Simulation summary

formula; symmetry; theory; result
Pr4C2Cl5; Immm, #71; r2SCAN; "electrons per atom (filled shells, Pr 5d) 1.8; band centre from the Fermi level (filled shells, Pr 5d) -3.59 eV; electrons per atom (filled shells, C 2p) 3.1; band centre from the Fermi level (filled shells, C 2p) -4.00 eV; electrons per atom (filled shells, Cl 3p) 5.4; band centre from the Fermi level (filled shells, Cl 3p) -5.95 eV"
Bi2TeO6; Cmce, #64; r2SCAN; "electrons per atom (filled shells, Te 5p) 1.3; band centre from the valence band top (filled shells, Te 5p) -5.95 eV; electrons per atom (filled shells, O 2p) 5.0; band centre from the valence band top (filled shells, O 2p) -2.55 eV"
Nb5Ir4Au; P4/mmm, #123; r2SCAN; "electrons per atom (filled shells, Nb 4d) 4.2; band centre from the Fermi level (filled shells, Nb 4d) -2.60 eV; electrons per atom (filled shells, Ir 5d) 7.9; band centre from the Fermi level (filled shells, Ir 5d) -3.27 eV; electrons per atom (filled shells, Au 5d) 9.5; band centre from the Fermi level (filled shells, Au 5d) -5.33 eV"
HfZrTi2P2; I4mm, #107; r2SCAN; "electrons per atom (filled shells, Hf 5d) 3.2; band centre from the Fermi level (filled shells, Hf 5d) -2.66 eV; electrons per atom (filled shells, Zr 4d) 3.2; band centre from the Fermi level (filled shells, Zr 4d) -2.52 eV; electrons per atom (filled shells, Ti 3d) 3.1; band centre from the Fermi level (filled shells, Ti 3d) -1.61 eV"
La3Mg4Zn4; Immm, #71; r2SCAN; "electrons per atom (filled shells, La 5d) 2.9; band centre from the Fermi level (filled shells, La 5d) -1.41 eV; electrons per atom (filled shells, La 4f) 0.1; band centre from the Fermi level (filled shells, La 4f) -0.87 eV; electrons per atom (filled shells, Zn 3d) 10; band centre from the Fermi level (filled shells, Zn 3d) -7.20 eV"
CaB12H12; C2/c, #15; r2SCAN; "electrons per atom (filled shells, B 2p) 2.4; band centre from the valence band top (filled shells, B 2p) -2.40 eV; electrons per atom (filled shells, H 1s) 1.0; band centre from the valence band top (filled shells, H 1s) -2.59 eV"
UAl3C3; P63/mmc; r2SCAN; "electrons per atom (filled shells, U 6d) 2.6; electrons per atom (filled shells, U 5f) 2.9; band centre from the Fermi level (filled shells, U 5f) -1.00 eV; electrons per atom (filled shells, Al 3p) 1.5; electrons per atom (filled shells, C 2p) 3.6; band centre from the Fermi level (filled shells, C 2p) -3.68 eV"
HfRuRh2B; P4/mmm; r2SCAN; "electrons per atom (filled shells, Hf 5d) 2.6; band centre from the Fermi level (filled shells, Hf 5d) -3.05 eV; electrons per atom (filled shells, Ru 4d) 7.4; band centre from the Fermi level (filled shells, Ru 4d) -2.67 eV; electrons per atom (filled shells, Rh 4d) 8.2; band centre from the Fermi level (filled shells, Rh 4d) -3.29 eV"
Ni6CuZn3; P2_1/m, #11; r2SCAN; "electrons per atom (filled shells, Ni 3d) 9.0; band centre from the Fermi level (filled shells, Ni 3d) -1.77 eV; electrons per atom (filled shells, Cu 3d) 9.8; band centre from the Fermi level (filled shells, Cu 3d) -3.04 eV; electrons per atom (filled shells, Zn 3d) 10; band centre from the Fermi level (filled shells, Zn 3d) -7.37 eV"
K2Al(SO4)F3; Pbcn, #60; r2SCAN; "electrons per atom (filled shells, O 2p) 4.9; band centre from the valence band top (filled shells, O 2p) -2.46 eV; electrons per atom (filled shells, F 2p) 5.7; band centre from the valence band top (filled shells, F 2p) -2.72 eV"
Cu2Au5; C2/c, #15; r2SCAN; "electrons per atom (filled shells, Cu 3d) 9.8; band centre from the Fermi level (filled shells, Cu 3d) -2.36 eV; electrons per atom (filled shells, Au 5d) 9.8; band centre from the Fermi level (filled shells, Au 5d) -4.49 eV"
Fr6Co2O5; Cm; r2SCAN+U+rVV10; "electrons per atom (filled shells, Co 3d) 7.2; band centre from the valence band top (filled shells, Co 3d) -3.06 eV; electrons per atom (filled shells, O 2p) 5.3; band centre from the valence band top (filled shells, O 2p) -2.19 eV"
AgC2N2H4S; P-1, #2; r2SCAN+rVV10; "electrons per atom (filled shells, H 1s) 0.6; band centre from the valence band top (filled shells, H 1s) -6.50 eV; electrons per atom (filled shells, S 3p) 4.3; band centre from the valence band top (filled shells, S 3p) -3.13 eV"
C4H5ClN2O4; P2_1/c, #14; r2SCAN+rVV10; "electrons per atom (filled shells, N 2p) 3.3; band centre from the valence band top (filled shells, N 2p) -5.26 eV; electrons per atom (filled shells, Cl 3p) 1.4; band centre from the valence band top (filled shells, Cl 3p) -7.00 eV"
Ba2CeCrO6; I4/mmm, #139; r2SCAN+U; "electrons per atom (filled shells, Cr 3d) 3.9; band centre from the valence band top (filled shells, Cr 3d) -2.97 eV; electrons per atom (filled shells, O 2p) 5.0; band centre from the valence band top (filled shells, O 2p) -2.33 eV"
Zr12InSn3; P4/mmm, #123; r2SCAN; "electrons per atom (filled shells, Sn 5s) 1.3; band centre from the Fermi level (filled shells, Sn 5s) -8.25 eV; electrons per atom (filled shells, Sn 5p) 3.1; band centre from the Fermi level (filled shells, Sn 5p) -3.08 eV"
BaAg4Al6; P-6m2, #187; r2SCAN; "electrons per atom (filled shells, Ba 5p) 5.9; band centre from the Fermi level (filled shells, Ba 5p) -13.50 eV; electrons per atom (filled shells, Ag 4d) 9.7; band centre from the Fermi level (filled shells, Ag 4d) -5.92 eV; electrons per atom (filled shells, Al 3p) 2.4; band centre from the Fermi level (filled shells, Al 3p) -3.52 eV"
Y5Si3N9; Cmce, #64; r2SCAN; "electrons per atom (filled shells, Y 4d) 1.4; band centre from the valence band top (filled shells, Y 4d) -2.86 eV; electrons per atom (filled shells, Si 3p) 1.1; band centre from the valence band top (filled shells, Si 3p) -4.91 eV; electrons per atom (filled shells, N 2p) 4.4; band centre from the valence band top (filled shells, N 2p) -2.78 eV"
K3Ca(PO4)2; C2/m, #12; r2SCAN; "electrons per atom (filled shells, K 3p) 6.0; band centre from the valence band top (filled shells, K 3p) -11.30 eV; electrons per atom (filled shells, P 3p) 1.0; band centre from the valence band top (filled shells, P 3p) -4.50 eV; electrons per atom (filled shells, O 2p) 5.1; band centre from the valence band top (filled shells, O 2p) -2.29 eV"
La5Ru2Pt2; Cmce, #64; r2SCAN; "electrons per atom (filled shells, La 5d) 2.1; band centre from the Fermi level (filled shells, La 5d) -2.22 eV; electrons per atom (filled shells, La 4f) 0.2; band centre from the Fermi level (filled shells, La 4f) -1.68 eV; electrons per atom (filled shells, Ru 4d) 7.5; band centre from the Fermi level (filled shells, Ru 4d) -1.59 eV"
AgAu5; P4/mmm, #123; r2SCAN; "electrons per atom (filled shells, Ag 4d) 9.9; band centre from the Fermi level (filled shells, Ag 4d) -4.65 eV; electrons per atom (filled shells, Au 5d) 9.8; band centre from the Fermi level (filled shells, Au 5d) -4.30 eV"
Y2Ga2Te; R-3m, #166; r2SCAN; "electrons per atom (filled shells, Te 5s) 1.6; band centre from the Fermi level (filled shells, Te 5s) -12.17 eV; electrons per atom (filled shells, Te 5p) 4.5; band centre from the Fermi level (filled shells, Te 5p) -3.80 eV"
Sc3VRu4; P4/mmm, #123; r2SCAN; "electrons per atom (filled shells, Sc 3d) 1.8; band centre from the Fermi level (filled shells, Sc 3d) -1.95 eV; electrons per atom (filled shells, V 3d) 3.7; band centre from the Fermi level (filled shells, V 3d) -2.50 eV; electrons per atom (filled shells, Ru 4d) 7.5; band centre from the Fermi level (filled shells, Ru 4d) -2.13 eV"
Ca3MgU2N6; C2/m; r2SCAN; "electrons per atom (filled shells, U 6d) 1.9; band centre from the valence band top (filled shells, U 6d) -3.56 eV; electrons per atom (filled shells, U 5f) 2.7; band centre from the valence band top (filled shells, U 5f) -1.47 eV; electrons per atom (filled shells, N 2p) 4.2; band centre from the valence band top (filled shells, N 2p) -2.72 eV"